AgBiPI(11-20) in R3m, #160, 8.1 Å slab / PBEsol / average nearest-neighbor distance 2.540 Å / distance between the top and bottom atomic planes of the slab 7.256 Å / minimum atomic pair distance r_min 2.389 Å
ThGa in Pnma, #62, V(Th) (q = 0) (site 2 of 2), supercell size: 32 atoms / r2SCAN / electronic density of states near the Fermi level (within about 0.4 eV) 0.833 states/eV per atom
ordered AlP0.5As0.5 in Pm, #6, Te(As) (site 2 of 3), 1 out of 6 / PBE / unit-cell edge length a 6.915 Å / lattice constant b 3.993 Å / lattice parameter c 9.771 Å / ⟨d⟩ from the doped site to its 4 NNs 2.695 Å / volumetric strain based on volume per atom 1.480 %
PtGe2 (platinum digermanide), thin film exposing the (100) face, approximately 12 Å thick, with Al on the outermost Ge sites / PBE / electronic density of states near the Fermi level (within about 0.2 eV) 0.527 states/eV per atom
Ge3C in R3m, #160 / PBE / electronic density of states near the Fermi level (within about 0.2 eV) 0.153 states/eV per atom
YNbO4 (yttrium niobate) in P2/c, #13, Li(i) (q = 0), supercell size: 24 atoms / PBEsol / largest host-atom relaxation distance 0.083 Å
SrHg in R-3m, #166 / LDA / electronic density of states near the Fermi level (within about 0.4 eV) 0.648 states/eV per atom
Hf4TaC5 in I4/m, #87, Ta(Hf) (q = 0), supercell size: 30 atoms / r2SCAN / electronic density of states near the Fermi level (within about 0.4 eV) 0.183 states/eV per atom